DFT results

## Fe2SrNAs (space group Cmcm)
r²SCAN results
remark: without LO-TO splitting
highest phonon wavenumber at q = 0 (without LO–TO splitting): 837 1/cm

## K6O2Se (space group P-31m)
PBEsol results
remark: without LO-TO splitting
highest phonon wavenumber at q = 0 (without LO–TO splitting): 295 1/cm

## BaAg2InSe4 (space group I-42m)
PBEsol results
remark: without LO-TO splitting
highest phonon wavenumber at q = 0 (without LO–TO splitting): 203 1/cm

## BiCuCa (space group Pnma)
SevenNet-0 (machine-learned potential) results
remark: without LO-TO splitting
highest phonon wavenumber at q = 0 (without LO–TO splitting): 146 1/cm